With PBE0, we obtain for a Hf vacancy complexed with Hf-site Nb in baddeleyite-type HfO₂ (remark: the host may rearrange around Nb_Hf–v_Hf(+1); Nb_Hf–v_Hf can rearrange into a lower defect; the host may rearrange around v_Hf(0)) a binding energy (positive if they attract) (Nb_Hf(+1) + v_Hf(0) → Nb_Hf–v_Hf(+1)) of 0.36 eV.

Calculations on a tetragonal Ba₄Sn₃O₁₀(105) slab [I4/mmm, tetragonal] (top layer half a plane of Ba₂O, then O) with r²SCAN yield a theoretical gap at face of 0.00 eV.

With r²SCAN+U, we obtain for monoclinic Ba₂CoSi₂O₇ [C2/c, monoclinic] a net moment of 0.00 μB per atom.

Calculations on a Se vacancy in orthorhombic Bi₂Se₃ (4c site (0.22, 0.25, 0.3), most favorable growth conditions for this defect) with r²SCAN+rVV10 with HSE06 band edges (remark: further charges may be stable) yield a formation energy with Fermi level at valence band top (charge +2) of -1.22 eV and a formation energy with Fermi level at valence band top (charge 0) of 1.14 eV.

With r²SCAN with HSE06 band edges, we obtain for As on P's site in Sr3P14 [P21/c] (site 4e at 0.43 0.55 0.82, in the growth that favours it most) (remark: further charges may be stable) a formation energy with Fermi level at valence band top (charge +2) of -0.38 eV and a formation energy with Fermi level at valence band top (charge 0) of 0.05 eV.

With HSE, we obtain for a trigonal Cu₂InGaO₄(011̄1) slab [P3̄m1, trigonal] (top layer half a plane of Ga, then O, from the bulk band edges) an electron affinity of 3.13 eV.

With r²SCAN with HSE06 band edges, we obtain for a H interstitial defect in monoclinic AgSnO(AsO₄) [C2/c, monoclinic] (in equilibrium with the host's decomposition products) a formation energy with Fermi level at valence band top (charge +1) of -0.66 eV and a formation energy with Fermi level at valence band top (charge 0) of 1.59 eV.

Calculations on a neutral Nb vacancy in Nb5Se4 [I4/m] (site 8h at 0.3 0.37 0, Nb-rich) with r²SCAN yield a unrelaxed formation energy of 0.48 eV and a change of net moment of 0.0 μB.

Calculations on the (001) surface of Ca2FeN2 [C2/m] (ending in Ca over N) with r²SCAN yield a filled surface states above valence top of 0.17 eV, an empty surface states below conduction bottom of 0.24 eV and a tensile surface stress averaged over directions of 1.5 N/m.

With r²SCAN, we obtain for a random alloy of SrNb0.25Ti0.75O3 [Pm-3m] a mean nearest neighbour distances (Nb–O) of 1.99 Å and a mean nearest neighbour distances (Ti–O) of 1.97 Å.

With r²SCAN with HSE06 band edges, we obtain for an As vacancy in monoclinic Hf₂RhIrAs₂ [Pm, monoclinic] (Wyckoff 1b, (x, y, z) = (0.62, 0.5, 0.38)) a unpaired electrons (charge +1) of 0.00 and a unpaired electrons (charge 0) of 1.

With HSE, we obtain for the (010) surface of AgCd2GaSe2S2 [Cm] (ending in AgCd2GaSe2S2 over AgCd2GaSe2S2, from the bulk band edges) an electron affinity of 4.95 eV.

With r²SCAN+U, we obtain for a triclinic FeVMoO₇(100) slab [P1̄, triclinic] (top layer O, then O and Fe) an empty surface states below conduction bottom of 0.10 eV and a tensile surface stress averaged over directions of 0.9 N/m.

Calculations on a monoclinic Bi₂S₃(201̄) slab [C2/m, monoclinic] (top layer S, then S and 2 Bi) with r²SCAN+rVV10 yield an outer atoms move out from slab middle (S) of 0.09 Å.

Calculations on the (0001) surface of CeGa2 [P6/mmm] (ending in Ce over 2 Ga) with r²SCAN yield a work function of 2.89 eV.

With r²SCAN, we obtain for a hexagonal Ba₃Nb₆Si₄O₂₆(0001) slab [P6̄2m, hexagonal] (top layer 6 O, then 3 Nb, from the bulk band edges) an electron affinity of 5.46 eV.